Within r2SCAN, MnIr2Al4 (I4/mmm) (no spin) is found to have an average volume per atom of 13.3 Å^3/atom.
Within r2SCAN+rVV10, orthorhombic ThCdBaTe₄ (Ama2) is found to have an average volume per atom of 37.5 Å^3/atom.
the trigonal Hf₄Ge₂N₃(0001) surface (P-3m1) was studied in r2SCAN, where its E_surf equals 1.29 J/m2.
cubic Sn₃Ca₂₄TeO₃₂ (Pm-3m) was studied in r2SCANh, where its theoretical band gap including spin-orbit coupling equals 3.05 eV, its ρ equals 3.76 g cm⁻³ and its formation energy with respect to competing phases equals 43 meV/atom.
Within r2SCAN, the (10-10) surface of Cu3As (P63/mmc) is found to have a workfunction of 4.85 eV.
monoclinic Al₂Ag₂Te₃Se (C2) was studied in r2SCAN+rVV10, where its ρ equals 5.30 g cm⁻³, its formation energy with respect to competing phases equals 15 meV/atom and its cohesive energy E_c equals 3.47 eV per atom.
Within r2SCAN, cubic SnNi₄Ho (F-43m) is found to have a formation energy from the elements of -0.37 eV per atom.
orthorhombic Zn₆As₃Br₂Cl (Pbam) was studied in HSE06, where its theoretical minimum direct energy gap equals 2.49 eV and its theoretical band gap including spin-orbit coupling equals 2.48 eV.